Computed values

crystal & symmetry & method & remark & result \\
\hline
trigonal Se & P3$_{1}$21, trigonal & r2SCAN+rVV10 & - & Δa/a$_{0}$ in percent at a ΔV/V$_{0}$ of 1% 0.54; linear strain along c (%) per 1% increase in volume -0.09 \\
calcium nickel silicide CaNi$_{2}$Si$_{2}$ & I4/mmm, tetragonal & r2SCAN & - & Δa/a$_{0}$ in percent at a ΔV/V$_{0}$ of 1% 0.35; linear strain along c (%) per 1% increase in volume 0.29 \\
Hf$_{2}$CP & P6$_{3}$/mmc, hexagonal & r2SCAN & - & Δa/a$_{0}$ in percent at a ΔV/V$_{0}$ of 1% 0.37; linear strain along c (%) per 1% increase in volume 0.26 \\
bismuth telluride Bi$_{2}$Te$_{3}$ & Fmm2, orthorhombic & r2SCAN+rVV10 & - & Δa/a$_{0}$ in percent at a ΔV/V$_{0}$ of 1% 0.14; percent change in lattice parameter b per 1% change in volume 0.55; linear strain along c (%) per 1% increase in volume 0.31 \\
ordered W$_{0.5}$Mo$_{0.5}$O$_{2}$ & Cmmm, orthorhombic & r2SCAN+U & - & Δa/a$_{0}$ in percent at a ΔV/V$_{0}$ of 1% 0.37; percent change in lattice parameter b per 1% change in volume 0.45; linear strain along c (%) per 1% increase in volume 0.18 \\
V6O13 & C2/m & r2SCAN+U & In frozen waves, with the same functional and other k-points, the mode nearest to the one at 219i cm⁻¹ lies at 199i, so that frequency is doubtful & Δa/a$_{0}$ in percent at a ΔV/V$_{0}$ of 1% 0.32; percent change in lattice parameter b per 1% change in volume 0.24; linear strain along c (%) per 1% increase in volume 0.45 \\
Bi2Se2S & R-3m & r2SCAN+rVV10 & - & Δa/a$_{0}$ in percent at a ΔV/V$_{0}$ of 1% 0.15; linear strain along c (%) per 1% increase in volume 0.70 \\
strontium gadolinium oxide Sr$_{3}$Gd$_{4}$O$_{9}$ & R3, rhombohedral & r2SCAN & - & Δa/a$_{0}$ in percent at a ΔV/V$_{0}$ of 1% 0.33; linear strain along c (%) per 1% increase in volume 0.34 \\
manganese nickel phosphide MnNiP & P-62m, hexagonal & r2SCAN & - & Δa/a$_{0}$ in percent at a ΔV/V$_{0}$ of 1% 0.31; linear strain along c (%) per 1% increase in volume 0.38 \\
Ag(AsF$_{6}$)$_{2}$ & P-1, triclinic & r2SCAN+rVV10 & - & Δa/a$_{0}$ in percent at a ΔV/V$_{0}$ of 1% 0.51; percent change in lattice parameter b per 1% change in volume 0.27; linear strain along c (%) per 1% increase in volume 0.27 \\
strontium gold oxide SrAu$_{2}$O$_{4}$ & I4$_{1}$/a, tetragonal & r2SCAN & - & Δa/a$_{0}$ in percent at a ΔV/V$_{0}$ of 1% 0.44; linear strain along c (%) per 1% increase in volume 0.13 \\
ferroelectric orthorhombic ZrO$_{2}$ & - & r2SCAN & - & Δa/a$_{0}$ in percent at a ΔV/V$_{0}$ of 1% 0.37; percent change in lattice parameter b per 1% change in volume 0.29; linear strain along c (%) per 1% increase in volume 0.35 \\